- trigonal ordered K0.5Na1.5TeO3 (space group P-3): MS2 (remark: doubtful: it includes the strain energy of another functional's geometry) mixing energy relative to K2TeO3 and Na2TeO3 in the P-3 structure 28.86 meV per atom